DFT results

MnZn3 [P4/mmm], +0.8% biaxial strain in the (001) plane by LDA → magnetic moment 0.00 μB per atom